At the LDA level, the Hf2Ni3CuAl2 (11-20) surface in P3m1, no. 156 (4.1 Å thick) (remark: doubtful: it includes the strain energy of another functional's geometry) shows a surface energy of 2.50 J/m².
At the r²SCAN level, the ScAgTe2 (101) surface in P-421m, no. 113 (15.1 Å thick) shows a surface energy of 0.47 J/m².
According to SG4, the Cs2BaI4 (010) surface in C2/m, no. 12 (7.6 Å thick) (remark: doubtful: it includes the strain energy of another functional's geometry) has a surface energy of 0.18 J/m².
According to PBEsol, the (010) surface of Sr2LuNbO6 in P21/c (8.7 Å film) has a surface energy of 1.18 J/m².
According to r²SCAN, the La2Pd6B (0001) surface in P-3m1, no. 164 (21.2 Å thick) has a surface energy of 0.92 J/m².
At the PET-OMat-S (machine-learned potential) level, the (100) surface of Mg7In2Ga2 in C2/m (6.8 Å film) shows a surface energy of 0.59 J/m².
At the r2SCAN+rVV10 level, the LaScCu4 (10-10) surface in P6/mmm, no. 191 (14.6 Å thick) shows a surface energy of 1.64 J/m².
At the HSE06 level, the SrIr2Si2 (100) surface in P4/nmm, no. 129 (8.3 Å thick) (remark: doubtful: it includes the strain energy of another functional's geometry) shows a surface energy of 1.42 J/m².
According to EAM (force field), the AgCu3 (110) surface in P4/mmm, no. 123 (11.4 Å thick) has a surface energy of 1.18 J/m².
According to HSE06, the CaNi2Ga2 (100) surface in I4/mmm, no. 139 (8.1 Å thick) (remark: doubtful: it includes the strain energy of another functional's geometry) has a surface energy of 1.14 J/m².
According to HSE12s, the Nb5Cr (010) surface in Cmmm, no. 65 (20.0 Å thick) (remark: doubtful: it includes the strain energy of another functional's geometry) has a surface energy of 2.22 J/m².
At the r²SCAN level, the TiSiC2 (110) surface in Pmc21, no. 26 (11.4 Å thick) shows a surface energy of 1.96 J/m².
According to r²SCAN, the (11-20) surface of Al2C in P-3m1 (4.6 Å film) has a surface energy of 2.09 J/m².
At the PBEsol level, the (010) surface of AgSn2Se3 in Immm (8.6 Å film) shows a surface energy of 0.34 J/m².
At the optPBE-vdW level, the RbLi2F3 (100) surface in I4/mmm, no. 139 (3.9 Å thick) (remark: doubtful: it includes the strain energy of another functional's geometry) shows a surface energy of 0.50 J/m².
According to HSE03, the Cs2SrPb2Se4 (010) surface in C2/m, no. 12 (8.6 Å thick) (remark: doubtful: it includes the strain energy of another functional's geometry) has a surface energy of 0.31 J/m².
At the HSE12 level, the La2Ni2Sn (100) surface in P4/mbm, no. 127 (3.7 Å thick) (remark: doubtful: it includes the strain energy of another functional's geometry) shows a surface energy of 1.08 J/m².
At the HSE06 level, the HfFeGe (001) surface in P4/nmm, no. 129 (12.4 Å thick) (remark: doubtful: it includes the strain energy of another functional's geometry) shows a surface energy of 1.10 J/m².
At the HSE12s level, the (11-20) surface of Sc2SbTe in P63/mmc (6.1 Å film) (remark: doubtful: it includes the strain energy of another functional's geometry) shows a surface energy of 0.97 J/m².
At the PBEsol level, the L12 Au3Cu (311) surface (7.2 Å thick) shows a surface energy of 1.31 J/m².
According to HSEsol, the Ta2Fe3Ga (10-10) surface in P63/mmc, no. 194 (8.3 Å thick) (remark: doubtful: it includes the strain energy of another functional's geometry) has a surface energy of 2.70 J/m².
According to HSE06, the (001) surface of La4Pd2Ag5 in P2/m (8.9 Å film) (remark: doubtful: it includes the strain energy of another functional's geometry) has a surface energy of 0.97 J/m².
According to EAM (force field), the FeCoPt4Ni4 (110) surface in P4mm, no. 99 (3.8 Å thick) has a surface energy of 2.46 J/m².
At the r2SCAN+SOC level, the PdTe5 (100) surface in P2/m, no. 10 (20.3 Å thick) (remark: doubtful: it includes the strain energy of another functional's geometry) shows a surface energy of 0.27 J/m².